clean GaAs (110), reaction Si2H6(g) → SiH3* + SiH3* (dissociative adsorption; SiH3 goes to the Ga atom and SiH3 to the As atom) at two top atoms that face each other across a trough (bare Ga and bare As), surface cell area 1.35 nm² by r2SCAN+rVV10 => Si-Ga distance at the transition state (a bond that the reaction forms) 2.67 Å, Si-As distance at the transition state (a bond that the reaction forms) 2.38 Å, Si-Si distance at the transition state (a bond that the reaction breaks) 2.77 Å, lower bound on the transition state's imaginary frequency 145 cm-1